Compound, Symmetry, Theory, Remark, Result
AuNaKSb, "Amm2, #38", r2SCAN+rVV10, -, density-of-states mass of conduction electrons 0.30 m_e; N_C (300 K) 4.1e+18 cm⁻³; energy difference between the first and second conduction bands 0.48 eV; effective hole mass 0.96 m_e; hole DOS mass m_dh 0.90 m_e; VB effective density of states at 300 K 2.1e+19 cm⁻³
PbLiKCl₄, "P2₁/m, #11", r2SCAN shifted to the HSE06 gap with spin–orbit coupling, -, refractive index n (λ → ∞) 1.86; high-frequency relative permittivity 3.47; real part of the complex refractive index at 589 nm 1.92; static electronic birefringence 0.078; birefringence at a wavelength of 589 nm 0.086; Abbe number (ν_d) 21
RuMgSb, "P4/nmm, #129", DFT-r2SCAN, -, ruthenium 4d occupation number per atom 7.8; barycentre of the filled part of the Ru 4d band referenced to the Fermi energy -2.40 eV; antimony 5s occupation number per atom 1.6; barycentre of the filled part of the Sb 5s band referenced to the Fermi energy -10.28 eV; antimony 5p occupation number per atom 3.8; barycentre of the filled part of the Sb 5p band referenced to the Fermi energy -3.93 eV
La₆AsP₂S₃, "C2/m, #12", r2SCAN+rVV10, -, stiffness matrix element C46 -11.0 GPa
ordered Mg₀.₂Cd₀.₈O, "I4/mmm, #139", DFT-r2SCAN, -, dE_g/dP 15.6 meV/GPa; calculated change in band gap per unit volumetric strain -2.34 eV; calculated derivative of the smallest direct gap with respect to ln V -5.32 eV; B 149 GPa
Al₃Fe₅Ca₈O₂₀, "P1, #1", r2SCAN+U, -, iron 3d occupation number per atom 5.7; band center ε_3d − E_VBM of occupied Fe states -5.58 eV; aluminum 3p occupation number per atom 0.7; band center ε_3p − E_VBM of occupied Al states -4.14 eV; oxygen 2p occupation number per atom 5.3; band center ε_2p − E_VBM of occupied O states -2.65 eV
ScSrSi, "P4/nmm, #129", DFT-r2SCAN, -, mean Bader basin volume V_Bader of Sr 22.6 Å^3; mean Bader basin volume V_Bader of Sc 14.2 Å^3; mean Bader basin volume V_Bader of Si 44.9 Å^3
Sn₃AgBa₃, "C2/m, #12", DFT-r2SCAN, -, formation energy per atom -0.71 eV atom⁻¹
GaBa, "R3̄m, #166", r2SCAN+rVV10, -, unscreened plasma frequency 1.55 eV; √⟨v_F²⟩ 3.65 ×10⁵ m/s; ρ·λ 77.6 ×10⁻¹⁶ Ω m²; minimum plasma frequency 1.46 eV; maximum plasma energy ħω_p 1.60 eV; ρλ product along the best axis 70.0 ×10⁻¹⁶ Ω m²
Y2Co7B3, P6/mmm, DFT-r2SCAN, -, mean Bader basin volume V_Bader of Y 13.5 Å^3; mean Bader basin volume V_Bader of Co 12.3 Å^3; mean Bader basin volume V_Bader of B 8.5 Å^3
ordered Zr₂In₀.₅Ga₀.₅, "P4/mcc, #124", DFT-r2SCAN, -, D(E_F) 0.92 per eV per atom
MnMgLa₂O₆, "R3̄, #148", r2SCAN+U, -, volume 11.7 Å³ per atom
GeRuS, "Pmn2₁, #31", DFT-r2SCAN, -, conduction-band effective mass along a 1.1 m_e; c-axis electron effective mass 1.3 m_e; m_e* along b 3.5 m_e
W₂AgEuO₈, "C2/m, #12", DFT-r2SCAN, -, volume 13.1 Å³ per atom
PdLa₂Te, "Cmcm, #63", r2SCAN+rVV10, -, wavelength of the reflectance dip 430 nm; minimum reflectance of the dip 30 %
Mo₃PaCs₂O₁₂, "R3̄m, #166", DFT-HSE06, -, calculated band gap in one spin channel 2.87 eV
potassium thioantimonate (K₃SbS₄), "Cmc2₁, #36", r2SCAN+rVV10, -, distance to the convex hull 0.0 meV atom⁻¹; cohesive energy E_c 3.31 eV atom⁻¹; density ρ 2.69 g/cm³; energy of formation including the spin-orbit interaction -1.076 eV atom⁻¹
Ga₆Mg₂₃, "Fm3̄m, #225", DFT-r2SCAN, -, real part of the dielectric function at 633 nm -25; imaginary part of the relative permittivity at 633 nm 25
CuMg₄Ba, "Pmma, #51", DFT-r2SCAN, "metallic, and in good metals electrons carry most of the heat", bulk/shear modulus ratio 1.75; v_l 4.06 km/s; S-wave velocity V_S 2.31 km/s; average elastic wave velocity v_m 2.57 km/s; θ_D 257 K; minimum lattice thermal conductivity 0.55 W/mK
Y₈As₃Te₄Se, "R3̄m, #166", r2SCAN+rVV10, -, avg. Bader charge (Y) 1.71 e; avg. Bader charge (As) -2.07 e; avg. Bader charge (Te) -1.45 e; avg. Bader charge (Se) -1.66 e
Pu₂AgRbBr₈, "P2/m, #10", r2SCAN+rVV10, -, abs(m_spin) on Pu (SOC) 4.62 μB
NiFe₂V, "R3̄m, #166", DFT-r2SCAN, -, magnetization 0.78 T; spin polarisation P(E_F) -60 %
WCuYb₂O₆, "C2/m, #12", r2SCAN+U, -, volume 12.4 Å³ per atom
La2RuAl3, P63/mmc, DFT-r2SCAN, -, L* value 80; CIE a* 0.00; yellowness (b*) 0.00; colour coordinate C* (CIELAB) 1
Al₅MgSc₂, "Amm2, #38", DFT-r2SCAN, -, bulk modulus 82 GPa
MoTaTi, "P3m1, #156", DFT-r2SCAN, -, real part of the dielectric function at 633 nm -3.2; imaginary part of the relative permittivity at 633 nm 22
Cu₂Gd, "Imma, #74", DFT-r2SCAN, -, unscreened plasma frequency 3.46 eV; √⟨v_F²⟩ 3.76 ×10⁵ m/s; ρ·λ 16.8 ×10⁻¹⁶ Ω m²; minimum plasma frequency 2.96 eV; maximum plasma energy ħω_p 3.81 eV; ρλ product along the best axis 15.0 ×10⁻¹⁶ Ω m²
YFeF6, R-3, DFT-HSE06, -, highest Fe on-site moment magnitude within atom-centered spheres 4.15 μB
RhMgCaGe₂, "I4̄m2, #119", DFT-r2SCAN, -, volume 19.0 Å³ per atom
InCa₂SbP, "P2₁/m, #11", r2SCAN+rVV10, -, partial DOS of Ca 3d states at E_F per eV and Ca atom 0.10; partial DOS of In 5s states at E_F per eV and In atom 0.064; partial DOS of In 5p states at E_F per eV and In atom 0.17; partial DOS of Sb 5s states at E_F per eV and Sb atom 0.031; partial DOS of Sb 5p states at E_F per eV and Sb atom 0.24; partial DOS of P 3p states at E_F per eV and P atom 0.025
ZnAuRhTi, "P4mm, #99", DFT-r2SCAN, -, zinc 3d occupation number per atom 10; barycentre of the filled part of the Zn 3d band referenced to the Fermi energy -7.54 eV
PuTlRb₂Se₄, "P2/m, #10", r2SCAN+rVV10, -, N(E_F) with SOC 0.53 per eV per atom